With ωB97X-D3(BJ), we obtain for gaseous Zr(NMe2)3(SMe)⁻ (doublet, anion of: tris(dimethylamido)(methanethiolato)zirconium) a largest N–Zr–S bond angle of 117 degrees.
Calculations on a freestanding 2.99 nm thick membrane with (111) surface orientation, made of hafnium(III) nitride (Fm-3m) (23 atomic planes, top and bottom surfaces terminated by hafnium) with DFT-r2SCAN yield a relaxed interlayer distance between layers 1 and 2 from the top of 1.310 Å, a relaxed interlayer distance between layers 2 and 3 from the top of 1.222 Å and a relaxed interlayer distance between layers 3 and 4 from the top of 1.347 Å.
With rev-vdW-DF2//r2SCAN+rVV10, we obtain for the reaction O-W(NtBu)2(NMe2)* + OH → O-W(NtBu)2(OH)* + NMe2 (ligand's substitution by a radical; following O-H* + W(NtBu)2(NMe2)2 → O-W(NtBu)2(NMe2)* + HNMe2; the grafted W is bonded to one O of the surface) on hydroxylated α-cristobalite SiO2(101) with 4.9 single silanols per nm² (slab model with a 1.63 nm² lateral cell) (remark: not checked against measurements; depends on whether the radical takes a hydrogen bond) a transition-state energy relative to the separated reactants of -1.43 eV and a reverse barrier from the adsorbed products of 0.34 eV.
Calculations on an O atom (neighbours Ga at 1.83 Å (which has 4 O), Ga at 1.87 Å (4 O), Ga at 2.04 Å (5 O)) in amorphous oxide of Ga and Zn in the atomic ratio 2:1 (quenched, defect-free, sample ID 1, 1 eV broadening applied, energy calibrant: measured ZnO peak) with r2SCAN with half a core hole (remark: not checked against measurements; a learned potential made the glass) yield an O K-edge XAS peak cross-section (1st of 2 peaks) of 0.84 Mb and a maximum cross-section σ_max of O K-edge absorption peak 2 of 2 of 1.03 Mb.
With HISS, we obtain for O on N's site with added H near the interface of Al2O3 on GaN(0001) (depth 6.2 Å in the GaN, N-polar (000-1) face against Al2O3, interface 2) (remark: one site in one model; shallow levels aren't counted; the passivant doesn't stay bonded at the defect) a preferred charge state in the p-type limit (Fermi level at the GaN VBM) of 2 e and an equilibrium charge state with EF at the conduction band edge of GaN of 0.00 e.
With DFT-PBEsol, we obtain for the band of the Hf-O stretch of OH bonded to two Hf (one mode per cell) at the reacting site before the step O-H* + O-MoO2Cl* → (O)2MoO2* + HCl (earlier: MoO2Cl2 binds at O-H and loses Cl as HCl) on hydroxylated m-HfO2(-111) surface (OH coverage: 2.3 nm⁻² terminal, 2.3 nm⁻² bridging) (computational cell 1.3 nm² in area) (remark: not checked against measurements; other bonds also changed, which the equation doesn't show; less sure, as it couples to atoms that were held) an infrared intensity I⊥ (per cell, field perpendicular to the surface plane) of 22 km/mol.
Calculations on the second transition state in the aqueous cleavage of the Si-H bond of Si(CH3)3-H (a cluster model of hydrogen-rich SiC or SiCO) by water (3 further explicit waters, in pure water, direct path with no adduct; at this point: H transfer) with ωB97M-V/SMD//B3LYP-D4 yield an IAO atomic charge at the Si centre of 1.58 e and an IAO-derived partial atomic charge on the H being displaced of -0.56 e.
Calculations on a substrate-free Hf0.5Zr0.5O2 film 8 cation layers thick, cut parallel to the (100) plane of the tetragonal P42/nmc crystal (Miller indices referred to a 3.6 × 3.6 × 5.2 Å cell, alternating Hf and Zr planes, 1 HF adsorbed per 37 Å² cell on each surface) with r2SCAN+rVV10 (remark: not checked against measurements; it may have no barrier to the lower form; only metastable) yield an average bond length d of surface F atoms with 1 cation neighbor of 1.94 Å, a mean Bader charge on surface fluorine atoms coordinated to 1 cation of -0.72 e, an average bond length of 3-fold coordinated surface O of 2.10 Å, an average Bader charge on surface O atoms bonded to 3 cations of -1.30 e, an avg. M–OH bond length (surface OH, bound to 2 cations) of 2.23 Å and an average Bader charge on surface OH groups coordinated to 2 metal atoms of -0.70 e.
With PBEsol on HSE06 geometries, we obtain for the (Mg_Zr–v_O) defect complex in monoclinic zirconium(IV) oxide (P2_1/c) (S = 1/2 center of charge -1 and roughly C1 symmetry, on the O site coordinated by 3 Zr at 2.09 Å on average) a sum of Mg atomic spin populations of 0.05 electrons, a sum of O atomic spin populations of 0.30 electrons and a sum of Zr atomic spin populations of 0.64 electrons.
Calculations on N2 adsorbed on Mo(110) precovered with 2.3 acac per nm² (1.75 nm² cell, acac: acetylacetonate) with optB88-vdW//rev-vdW-DF2 (remark: the same calculation in rev-vdW-DF2 missed its lab check on clean surfaces; the layer rearranges into a higher form than its reference, and a lower one may exist; the layer has a lower arrangement that the search missed) yield an adsorption energy E_ads (negative = bound) of -1.11 eV.
Calculations on the reaction SiH3N(CH3)2* → N(CH3)2* + SiH3* on Si-terminated MnP-type RhSi(011) (axes b < a < c) precovered with 3.8 CH2CHCH2 per nm² (slab area 1.58 × 10⁻¹⁴ cm² per cell) with RPBE//rev-vdW-DF2 (remark: the layer has a lower arrangement that the search missed; the layer rearranges into a higher form than its reference, and a lower one may exist; any barrier to entering the layer is left out; only an estimate, as no saddle converged) yield an Ea,app (from the gas-phase reactant) of 0.69 eV.
With DFT-r2SCAN, we obtain for an In atom (bonded to 6 O; 3.51 Å from the defect) at an O vacancy holding one H (charge -1; as H on metal; the missing O was bonded to 2 In, 1 Ga and 1 Zn; nearest metals Zn at 2.0 Å, Ga at 2.1 Å, In at 2.3 Å, In at 2.5 Å and In at 3.2 Å) in amorphous phase of In-Ga-Zn-O with 3:1:1 cation stoichiometry (remark: such values missed their lab check, which had only other elements; a learned potential made the glass; it may ionize in a larger cell; metals trap two of the electrons, and in HSE06 such forms are almost never as stable as charge +1) a ¹¹⁵In quadrupole coupling C_Q (eQV_zz/h) of 236 MHz and an EFG asymmetry parameter η of 0.72.
Calculations on an In atom (bonded to 5 O at 2.05 to 2.32 Å; 2.2 Å from the defect's centre; 3.8 Å into the amorphous In3GaZn2O8 from the interface) at an O vacancy with added 2 H (charge +4; 2.1 Å into the amorphous In3GaZn2O8 from the interface) in a stack of a-HfO2/a-In3GaZn2O8 stack with HSE06 ΔSCF (remark: atoms' shifts narrowly missed their lab check; one small model of the interface; includes a wider rearrangement of the stack; the passivant doesn't stay bonded at the defect) yield an In 3d core-electron binding energy shift (ΔCEBE), zeroed at the interior average of the amorphous In3GaZn2O8 film without the defect of 1.43 eV.
With DFT-r2SCAN, we obtain for N_O near the SiO2/Al0.25Ga0.75N heterointerface on the polar faces (5.6 Å into the amorphous SiO2 from interface 1, the metal face, (0001), of Al0.25Ga0.75N against SiO2, at a site bonded to 2 Si, Fermi level at the VBM of Al0.25Ga0.75N, against N2 molecules and O2 molecules) (remark: one site in one model; not checked against measurements) an E_f (q = +1) of 5.14 eV, an E_f (q = 0) of 4.98 eV and an E_f (q = -1) of 6.97 eV.
Calculations on InSb (F-43m) with Sn on 3.12% of the In sites (4.5×10²⁰ cm⁻³) (periodic array of neutral dopants, at the undoped r2SCAN+rVV10 lattice, no spin-orbit coupling) with LAK on r2SCAN geometries (remark: not checked against measurements) yield a Fermi level position above the conduction band edge of the undoped host in the rigid-band approximation (RBA) at the same electron count of 0.861 eV and an electronic density of states at EF from the undoped band structure, rigidly filled with the same number of conduction electrons of 2.7e+21 per eV per cm³.
Calculations on gaseous BH(tBu)2 (name: bis(tert-butyl)borane) with G0W0@ωB97X-D3(BJ)//ωB97X-D3(BJ) yield a vertical ionization energy from occupied level 7 (counted from the HOMO, degenerate levels as one) of 13.8 eV, a vertical ionization energy from occupied level 8 (counted from the HOMO, degenerate levels as one) of 15.0 eV, a vertical ionization energy from occupied level 9 (counted from the HOMO, degenerate levels as one) of 15.4 eV, a vertical ionization energy from occupied level 10 (counted from the HOMO, degenerate levels as one) of 16.6 eV, a vertical ionization energy from occupied level 11 (counted from the HOMO, degenerate levels as one) of 18.2 eV and a vertical ionization energy from occupied level 12 (counted from the HOMO, degenerate levels as one) of 19.1 eV.